Simulation summary

We ran SevenNet-l3i5 (machine-learned potential) on Pb2TiMnO6 (P4/mmm) and found that its shear modulus (VRH average) is 78.41 GPa, its Hill-averaged Young's modulus is 201.2 GPa, its elastic stiffness constant C11 is 235.5 GPa, its elastic stiffness constant C12 is 107.7 GPa, its elastic stiffness constant C13 is 104.7 GPa and its elastic stiffness constant C33 is 290.9 GPa.
When W4S7Te (P3m1) is calculated with PET-OMAD-S+D3(BJ) (machine-learned potential), the shear modulus (VRH average) is 52.47 GPa, the Hill-averaged Young's modulus is 129.1 GPa, the elastic stiffness constant C11 is 241.8 GPa, the elastic stiffness constant C12 is 62.63 GPa, the elastic stiffness constant C13 is 22.29 GPa and the elastic stiffness constant C33 is 99.77 GPa.
We ran SevenNet-0 (machine-learned potential) on Fe (Fm3̄m) and found that its shear modulus (VRH average) is 53.97 GPa, its Hill-averaged Young's modulus is 108.2 GPa, its elastic stiffness constant C11 is 48.54 GPa, its elastic stiffness constant C12 is 30.02 GPa, its elastic stiffness constant C44 is 138.7 GPa and its VRH Poisson's ratio is 0.002. Experimentally, Fe (α bcc, Im-3m) has a shear modulus of 82 GPa. Experimentally, Fe (α) has a Poisson's ratio of 0.29 (298 K, isotropic solid). Experimentally, Fe (α, bcc, Im-3m) has a Young's modulus of 207 GPa (298 K).
We ran PET-OMat-S (machine-learned potential) on Nb₄ZrN₅ (R3̄m) and found that its shear modulus (VRH average) is 85.66 GPa, its Hill-averaged Young's modulus is 231.9 GPa, its elastic stiffness constant C11 is 380.2 GPa, its elastic stiffness constant C12 is 188.4 GPa, its elastic stiffness constant C13 is 231.8 GPa and its elastic stiffness constant C33 is 311.8 GPa.